Task: estimate the SevenNet-l3i5 (machine-learned potential) result for Ti$_2$Rh$_5$Co$_2$Al$_5$ [P4mm].
Answer: E$_f$ -0.90 eV atom⁻¹

Q: What does PBEsol give for L12 Fe$_3$Ni [Pm$\bar{3}$m]?
A: The E$_f$ is 0.05 eV atom⁻¹.